Calculated properties

amorphous In-Ga-Zn oxide (In:Ga:Zn = 3:1:1), Zn atom (bonded to 4 O; to 5 O without the defect; 2.11 Å from the defect) at an O vacancy (charge 0; the missing O was bonded to 2 In and 2 Zn; nearest metals In at 1.7 Å, Zn at 2.1 Å, In at 2.2 Å, Zn at 2.6 Å and Ga at 3.2 Å); r2SCAN (remark: such values missed their lab check; a learned potential made the glass); nuclear quadrupole coupling constant C_Q of ⁶⁷Zn 35.6 MHz; quadrupolar asymmetry parameter ηQ 0.46
amorphous In-Ga-Zn oxide (In:Ga:Zn = 5:1:6), Zn atom (bonded to 3 O; to 4 O without the defect; 1.88 Å from the defect) at an O vacancy (charge 0; the missing O was bonded to 1 In and 3 Zn; nearest metals In at 1.5 Å, Zn at 1.8 Å, Zn at 1.9 Å, Zn at 2.6 Å and Zn at 3.0 Å); r2SCAN (remark: not checked against measurements; a learned potential made the glass; with the core hole its sign may differ); Zn 1s binding energy shift without final-state effects, relative to the Zn average in the defect-free film 0.85 eV; initial-state Zn 1s core-level binding energy shift relative to the same atom in the defect-free structure 0.84 eV
aqueous-phase ligand exchange between [AlF3(H2O)3] and F⁻ yielding [AlF4(H2O)2]⁻ + H2O; ωB97M-V/C-PCM//B3LYP-D4 with no outer waters (remark: the same calculation in ωB97M-V/SMD missed its lab check); log K for binding at 25 °C 16.1
held-flat layered hexagonal Al0.67Sc0.33N with 12.5% O substituting on the anion sublattice and 4.17% charge-compensating vacancies on the cation sublattice, stress-free, one quasi-random Al30Sc16N42O6 cell; r2SCAN (remark: not checked against measurements); ΔE vs. wurtzite (B4) 92.2 meV per formula unit
reaction Pt(acac)2(g) + 3 SiH2I2(g) → PtSi(s) + 2 CH3C(O)CHCCH2(g) + 2 SiI2(g) + H2(g) + 2 H2O(g) + 2 HI(g), acac: acetylacetonate; RPBE//rev-vdW-DF2 (remark: this method missed its lab check, putting depositions too far uphill); ZPE-uncorrected reaction energy (electronic energies only) 4.08 eV; Gibbs reaction energy at 200 °C, all gases at 1 bar each -0.08 eV; Gibbs reaction energy at 300 °C, all gases at 1 bar each -0.87 eV; Gibbs reaction energy at 400 °C, all gases at 1 bar each -1.67 eV
InGaZnO4 (amorphous, bare surface), surface O atom (bonded to 2 Ga, and to Si of the adsorbate; 0.4 Å below the adsorbate-free surface's top heavy atom) beside reacted SiMe3Cl (split into C3H9Si (on O) and Cl (on Zn)), coverage 0.86 per nm²; r2SCAN on r2SCAN+rVV10 geometries (remark: one small patch, and a learned potential made the glass; other products may be lower); ground-state QTAIM charge of O -1.44 e; atoms-in-molecules (AIM) charge on O with the core vacancy present and its charge counted -0.87 e
gaseous Sn(iPr)(NMe2)3, name: tris(dimethylamido)(isopropyl)tin; ωB97X-D3(BJ); maximum bond angle θ(N-Sn-N) 116 degrees
gaseous Mo(O)Et, name: ethyloxomolybdenum; ωB97M-V//ωB97X-D3(BJ); ground state multiplicity M 4